Calculated properties

PBEsol on HSE06 geometries predicts that interstitial C in diamond cubic Si (Fd-3m) (charge +1, spin 1/2, about C2v symmetry, nucleus: Si with 4 Si at 2.34 to 2.36 Å, 6.77 Å from the atom with the most spin, mean of 4 alike) (remark: another electronic state than HSE06's) has a net spin on the atom (in its Voronoi cell) of 0.002 electrons.
r2SCAN on HSE06 geometries predicts that interstitial N in 3C-SiC (F-43m) (3C polytype, charge +2, spin 1/2, about C2v symmetry, nucleus: Si with 4 C at 1.86 to 1.89 Å, 5.3 Å from the atom with the most spin, mean of 4 alike) has a net spin on the atom (in its Voronoi cell) of 0.006 electrons.